First-principles data

## In2 La2 Li1 Mg2 Pt1 (#1)
GGA-PBEsol results
remark: doubtful: the cell and its end members may not have kept one structure
excess enthalpy over a mechanical mixture of Amm2 Mg₄La₂PtLi and Amm2 In₄La₂PtLi: -46.80 meV per atom